At the PBEsol level, SrCa$_{2}$Pd$_{2}$ intermetallic (P4/mbm, no. 127) shows a density of states N(E) averaged over approximately E$_{F}$ ± 0.4 eV of 0.437 states/eV per atom.
At the PBEsol level, Hf on the Nb site in Cr3Si-type Nb$_{3}$Rh (1 in 24) shows a density of states N(E) averaged over approximately E$_{F}$ ± 0.4 eV of 0.882 states/eV per atom.
According to HSE06, In on the Sn site in Ca$_{3}$ZnAl$_{3}$Sn$_{2}$ intermetallic (P31m, no. 157) (1 in 12) has a density of states N(E) averaged over approximately E$_{F}$ ± 0.4 eV of 0.289 states/eV per atom.
At the optB88-vdW level, Ca2Pt3InAl4 (P-4m2) shows a density of states N(E) averaged over approximately E$_{F}$ ± 0.4 eV of 0.468 states/eV per atom.
According to PBEsol, Hf$_{2}$Pt$_{9}$Ga intermetallic (P4/mmm, no. 123) has a density of states N(E) averaged over approximately E$_{F}$ ± 0.4 eV of 0.371 states/eV per atom.
At the SOGGA level, the scandium palladium antimonide ScPd$_{6}$Sb (P4/mmm, no. 123) shows a density of states N(E) averaged over approximately E$_{F}$ ± 0.4 eV of 0.415 states/eV per atom.
At the HSE06 level, a neutral Ge-on-Al antisite defect in lanthanum silver aluminum germanide La$_{3}$AgAl$_{3}$Ge$_{2}$ (P31m, no. 157) (27-atom cell) shows a density of states N(E) averaged over approximately E$_{F}$ ± 0.4 eV of 0.325 states/eV per atom.
According to PBEsol, Ca$_{3}$Au$_{8}$Sn$_{3}$ intermetallic (P$\bar{1}$, no. 2) has a density of states N(E) averaged over approximately E$_{F}$ ± 0.4 eV of 0.374 states/eV per atom.
At the HSE06 level, Ag on the Sb site (site 3 of 3) in hexagonal Sb$_{2}$Te (P$\bar{3}$m1, no. 164) (4.17% Ag) shows a density of states N(E) averaged over approximately E$_{F}$ ± 0.4 eV of 0.219 states/eV per atom.
According to mBEEF, a neutral Cu-on-Se antisite defect (next to 1 Cu and 3 Ti) in copper titanium indium selenide CuTi$_{4}$InSe$_{8}$ (I$\bar{4}$m2, no. 119) (28-atom cell) has a density of states N(E) averaged over approximately E$_{F}$ ± 0.4 eV of 0.328 states/eV per atom, a spin polarization near E$_{F}$ of 63.84 %, a total magnetic moment per cell of 7.7 Bohr magnetons and a maximum site-projected spin moment of 1.043 Bohr magnetons.
At the r2SCAN level, a neutral missing Y atom (next to 4 Ge and 3 Pd) in yttrium palladium germanide Y$_{4}$Pd$_{3}$Ge (Pmm2, no. 25) (32-atom cell) shows a density of states N(E) averaged over approximately E$_{F}$ ± 0.4 eV of 0.626 states/eV per atom.
At the vdW-DF3-opt1 level, MoPd2 (I4/mmm) shows a density of states N(E) averaged over approximately E$_{F}$ ± 0.4 eV of 0.751 states/eV per atom.
At the TM level, Ag substituting for Ir (11-fold site) in Sc2Hf2Ir3 (R-3m) (1 in 21) shows a density of states N(E) averaged over approximately E$_{F}$ ± 0.4 eV of 0.405 states/eV per atom.
According to r2SCAN+SOC, a neutral C interstitial in Hf4MoC5 (R-3m) (30-atom cell) has a density of states N(E) averaged over approximately E$_{F}$ ± 0.4 eV of 0.204 states/eV per atom.
According to r2SCAN, a neutral Zn vacancy in SrCa2ZnN (P4/mmm) (30-atom cell) has a density of states N(E) averaged over approximately E$_{F}$ ± 0.4 eV of 0.653 states/eV per atom.
According to r2SCAN+rVV10+SOC, BaZn$_{2}$Al intermetallic (R$\bar{3}$m, no. 166) has a density of states N(E) averaged over approximately E$_{F}$ ± 0.4 eV of 0.596 states/eV per atom.